Task: estimate the DFT (PBEsol) result for monoclinic GeSi3O8 (C2) (under uniaxial strain of -1.2% in the [010] direction).
Answer: calculated E_g 4.77 eV

Q: What does DFT-LDA give for monoclinic Sn2Si4C5Ge (Pm) (under uniaxial strain of +1% in the [100] direction)?
A: The calculated E_g is 0.00 eV.

Q: What does RPBE give for a sheet of cadmium difluoride (CdF2) (ε = +3.2% along the shortest lattice translation, zero transverse strain)?
A: The calculated E_g is 3.88 eV.

Task: estimate the DFT-LDA result for cubic diamond (carbon).
Answer: calculated E_g 4.26 eV
Measurements on it find a band gap of 5.45 eV (diamond, 298 K).